amorphous HfO2 with 6.7 OH per nm², reaction HfCl4 → HfCl3* + Cl* at a full inhibitor layer of pinacolborane (bound by HBpin + H* → BC6H12O2* + H2; 3.3 per nm²), less one molecule per cell,, 1.19 nm² cell by ωB97M-V//r2SCAN+rVV10 (remark: not checked against measurements; one patch of a glass that a learned potential made) => energy of the adsorbed products relative to the separated reactants -1.67 eV
pristine Cu(111), reaction [C7H8N]* + HfCl4 → Cl* + [C7H8N]HfCl3 at a full inhibitor layer of p-toluidine (bound by toluidine → C7H8N* + ½ H2; 4.0 per nm²), less one molecule per cell,, 1.48 nm² cell by rev-vdW-DF2//r2SCAN+rVV10 (remark: not checked against measurements) => ΔE_rxn (separated reactants → separated products) 0.20 eV